According to r2SCAN, trigonal CaLaNi2As2 (space group P-3m1, no. 164) has an abs(C_Q) for La of 23.9 MHz, a highest La NQR frequency of 5.12 MHz, a nickel electric field gradient (V_zz) of 3.21 ×10²¹ V/m², an asymmetry parameter η of the Ni EFG tensor of 0.00, an abs(C_Q) for Ni of 12.6 MHz and a highest Ni NQR frequency of 6.29 MHz.
At the r2SCAN+U level, Ba3CaMo2O9 (space group C2) shows an abs(C_Q) for Mo of 2.65 MHz and a highest Mo NQR frequency of 0.714 MHz.
At the r2SCAN+U+rVV10 level, trigonal KLiMnBr6 (space group P312, no. 149) shows an abs(C_Q) for Li of 0.014 MHz, a highest Li NQR frequency of 0.007 MHz, a manganese electric field gradient (V_zz) of 0.017 ×10²¹ V/m², an asymmetry parameter η of the Mn EFG tensor of 0.00, an abs(C_Q) for Mn of 0.138 MHz and a highest Mn NQR frequency of 0.041 MHz.
According to r2SCAN, Ga2TiO5 (space group C2/c) has an abs(C_Q) for Ti of 22.0 MHz and a highest Ti NQR frequency of 4.35 MHz.
At the r2SCAN level, tetragonal TiTa4Nb4 (space group I4/mmm, no. 139) shows an abs(C_Q) for Ta of 113 MHz, a highest Ta NQR frequency of 24.1 MHz, a niobium electric field gradient (V_zz) of -1.34 ×10²¹ V/m², an asymmetry parameter η of the Nb EFG tensor of 0.21, an abs(C_Q) for Nb of 10.3 MHz and a highest Nb NQR frequency of 1.72 MHz.
According to r2SCAN, tetragonal LaNiAsN (space group P4/nmm, no. 129) has an abs(C_Q) for Ni of 3.00 MHz, a highest Ni NQR frequency of 1.50 MHz, an arsenic electric field gradient (V_zz) of 15.8 ×10²¹ V/m², an asymmetry parameter η of the As EFG tensor of 0.00, an abs(C_Q) for As of 119 MHz and a highest As NQR frequency of 59.6 MHz.
According to r2SCAN, tetragonal La2Pd4GeSb3 (space group P-4m2, no. 115) has an abs(C_Q) for Ge of 49.1 MHz and a highest Ge NQR frequency of 8.19 MHz.
At the r2SCAN+U level, CaMn(SeO4)2 (space group R-3) shows an abs(C_Q) for Mn of 9.26 MHz, a highest Mn NQR frequency of 2.78 MHz, a selenium electric field gradient (V_zz) of -1.58 ×10²¹ V/m² and an asymmetry parameter η of the Se EFG tensor of 0.00.
At the r2SCAN level, hexagonal MgNi6As3P (space group P-6m2, no. 187) shows an abs(C_Q) for As of 28.1 MHz, a highest As NQR frequency of 16.1 MHz, a phosphorus electric field gradient (V_zz) of -0.81 ×10²¹ V/m² and an asymmetry parameter η of the P EFG tensor of 0.00.
At the r2SCAN level, rhombohedral Y8NSe4S3 (space group R-3m, no. 166) shows an abs(C_Q) for S of 1.80 MHz and a highest S NQR frequency of 0.957 MHz.
According to r2SCAN, orthorhombic LaMg4Ga2 (space group Cmmm, no. 65) has an abs(C_Q) for Ga of 10.5 MHz and a highest Ga NQR frequency of 5.34 MHz.
According to r2SCAN, orthorhombic SrMg2Cu (space group Cmcm, no. 63) has an abs(C_Q) for Mg of 4.28 MHz, a highest Mg NQR frequency of 1.16 MHz, a copper electric field gradient (V_zz) of 3.43 ×10²¹ V/m², an asymmetry parameter η of the Cu EFG tensor of 0.56, an abs(C_Q) for Cu of 18.2 MHz and a highest Cu NQR frequency of 9.59 MHz.